First-principles data

AsH3-adsorbed hydroxylated m-HfO2 (-111) surface, 2.3 bridging and 2.3 terminal OH groups/nm², coverage 0.76 per nm², intact | r²SCAN+rVV10 | shortest bond from adsorbate As to surface Hf: 2.99 Å | largest change in As-H bond length on adsorption: -0.015 Å